Calculations on an N atom (bonded to 2 C and Ti, and to Si of the surface) of intact adsorbed Ti(NMe2)4 on NH2/NH-terminated a-Si3N4 (4.3 NH2 nm⁻², 4.3 NH nm⁻²) (coverage 0.86 per nm²) with r2SCAN on r2SCAN+rVV10 geometries (remark: one small patch, and a learned potential made the glass; the surface is metastable, as it has a lower form; partly dissociated, with a bond stretched by over 18%; a bond of the surface opens) yield a ground-state q_Bader(N) of -1.51 e, a final-state partial charge on N from Bader analysis, including the charge of the core hole of -1.32 e and a Bader electrons gained by the adsorbate upon core-hole creation (overestimates the charge transfer) of 0.17.
With r2SCAN on r2SCAN+rVV10 geometries, we obtain for a surface N atom (bonded to 2 Al, and to W of the adsorbate; 0.2 Å above the adsorbate-free surface's top heavy atom; one of 2 alike) beside reacted WF6 (split into F4W (on Al and N) and 2 × F (on Al)) on clean (10-10) surface of AlN (coverage 1.08 per nm²) (remark: other products may be lower) a ground-state q_Bader(N) of -1.70 e and a final-state partial charge on N from Bader analysis, including the charge of the core hole of -1.39 e.
Calculations on an N atom (in C6H18HfN3; bonded to 2 C and Hf, and to Hf of the surface) of the adsorbed product of the step O-H* + Hf(NMe2)4 → O-Hf(NMe2)3* + HNMe2 on hydroxylated monoclinic HfO2 (001) facet with 7.6 μ-OH groups per nm² (coverage 0.95 per nm²) with r2SCAN on r2SCAN+rVV10 geometries (remark: the product may have lower forms) yield a ground-state q_Bader(N) of -1.29 e, a final-state partial charge on N from Bader analysis, including the charge of the core hole of -1.21 e and a Bader electrons gained by the adsorbate upon core-hole creation (overestimates the charge transfer) of 0.20.
Calculations on an N atom (in C6H18N3Ti; bonded to 2 C and Ti) of the adsorbed product of the step Ti(NMe2)4 → Ti(NMe2)3* + NMe2* on bare Ru(0001) surface (coverage 0.99 per nm²) with r2SCAN on r2SCAN+rVV10 geometries (remark: the product may have lower forms) yield a ground-state q_Bader(N) of -1.26 e.
With r2SCAN on r2SCAN+rVV10 geometries, we obtain for an N atom (in H8NSi3; bonded to 3 Si, and to Zn of the surface) of reacted trisilylamine (split into H8NSi3 (on O and Zn) and H (on Ga)) on clean a-InGaZnO4 slab (coverage 0.86 per nm²) (remark: one small patch, and a learned potential made the glass; other products may be lower) a ground-state q_Bader(N) of -2.25 e, a final-state partial charge on N from Bader analysis, including the charge of the core hole of -1.73 e and a Bader electrons gained by the adsorbate upon core-hole creation (overestimates the charge transfer) of 0.21.
Calculations on a surface N atom (bonded to 3 Ga, and to Mo of the adsorbate; 0.1 Å above the adsorbate-free surface's top heavy atom) beside reacted MoO2Cl2 (split into ClMoO2 (on Ga and N) and Cl (on Ga)) on clean (10-10) surface of GaN (coverage 1.01 per nm²) with r2SCAN on r2SCAN+rVV10 geometries (remark: other products may be lower) yield a ground-state q_Bader(N) of -1.51 e and a final-state partial charge on N from Bader analysis, including the charge of the core hole of -1.30 e.
Calculations on an N atom (bonded to 2 C and Si, and to Zr of the surface) of intact adsorbed SiMe3(NMe2) on clean monoclinic ZrO2(-111) surface (coverage 0.75 per nm²) with r2SCAN on r2SCAN+rVV10 geometries yield a ground-state q_Bader(N) of -1.48 e, a final-state partial charge on N from Bader analysis, including the charge of the core hole of -1.31 e and a Bader electrons gained by the adsorbate upon core-hole creation (overestimates the charge transfer) of 0.14.
With r2SCAN on r2SCAN+rVV10 geometries, we obtain for an N atom (in C12H31MoN4; bonded to H, C and Mo; accepting an H bond from O) of the adsorbed product of the step O-H* + Mo(NtBu)2(NMe2)2 → O-Mo(NtBu)(NHtBu)(NMe2)2* on α-cristobalite SiO2(101) surface with 4.9 single silanol groups per nm² (coverage 0.61 per nm²) (remark: the product may have lower forms) a ground-state q_Bader(N) of -1.22 e, a final-state partial charge on N from Bader analysis, including the charge of the core hole of -1.21 e and a Bader electrons gained by the adsorbate upon core-hole creation (overestimates the charge transfer) of 0.11.
With r2SCAN, we obtain for a nitrogen–hydrogen defect pair (N_O–H_i) in alpha-Al2O3 (R-3c) (charge 0, atom: N with 1 H at 1.02 Å and 4 Al at 1.88 to 2.03 Å, part of the defect) a N Bader charge q (ground state) of -2.02 e.
With r2SCAN on r2SCAN+rVV10 geometries, we obtain for an N atom (bonded to 3 C, and to Al of the surface) of intact adsorbed NMe3 on clean (110) surface of NiAl (coverage 1.08 per nm²) a ground-state q_Bader(N) of -1.27 e.
Calculations on a surface N atom (bonded to 5 Ti, and to Hf of the adsorbate; 0.2 Å above the adsorbate-free surface's top heavy atom) beside the adsorbed product of the step Hf(NEtMe)4 → Hf(NEtMe)3* + NEtMe* on clean (100) surface of TiN (coverage 0.86 per nm²) with r2SCAN on r2SCAN+rVV10 geometries (remark: the product may have lower forms) yield a ground-state q_Bader(N) of -1.88 e.
Calculations on hydrogen in an interstitial position in Si2N2O (Cmc2_1) (charge +1) with r2SCAN yield a Q_N (Bader, single atom at r = 1.0 Å from the defect centre) of -2.04 e, a mean QTAIM charge q(Si) of 2 atoms 2.2 Å from the centre of the defect of 3.12 e, a Q_Si (Bader, single atom at r = 2.3 Å from the defect centre) of 3.12 e, a Q_O (Bader, single atom at r = 2.4 Å from the defect centre) of -1.64 e, a Q_O (Bader, single atom at r = 2.5 Å from the defect centre) of -1.64 e and a Q_O (Bader, single atom at r = 2.7 Å from the defect centre) of -1.64 e.
With r2SCAN, we obtain for B on Si's site next to N on C's site in 4H-SiC (P63mc) (4H polytype, charge 0, on the Si site with 4 C at 1.89 to 1.90 Å and the C site with 4 Si at 1.88 to 1.90 Å, atom: N with 3 Si at 1.80 Å, part of the defect) a N Bader charge q (ground state) of -2.23 e.
Calculations on an N atom (in C6H18N3Si; bonded to 2 C and Si; N-C 1.44 to 1.45 Å, N-Si 1.74 Å) of reacted SiH(NMe2)3 (split into C6H18N3Si (on Ru) and H (on Ru)) on bare RuAl(110) (coverage 1.00 per nm²) with r2SCAN on r2SCAN+rVV10 geometries (remark: other products may be lower) yield a ground-state q_Bader(N) of -1.53 e, a final-state partial charge on N from Bader analysis, including the charge of the core hole of -1.31 e and a Bader electrons gained by the adsorbate upon core-hole creation (overestimates the charge transfer) of 0.66.
With r2SCAN on r2SCAN+rVV10 geometries, we obtain for an N atom (bonded to 2 C) of intact adsorbed 1,2,4-triazole on bare Cu(111) surface (coverage 1.14 per nm²) (remark: a charge-transfer final state, so the main line may lie higher) a final-state partial charge on N from Bader analysis, including the charge of the core hole of -1.16 e and a Bader electrons gained by the adsorbate upon core-hole creation (overestimates the charge transfer) of 0.64.
Calculations on an N atom (bonded to N, and to Si of the surface) of intact adsorbed N2O on clean Si(100)-p(2×2) with buckled dimers (coverage 0.85 per nm²) with r2SCAN on r2SCAN+rVV10 geometries (remark: at best metastable, as a reacted form is lower) yield a ground-state q_Bader(N) of -0.84 e.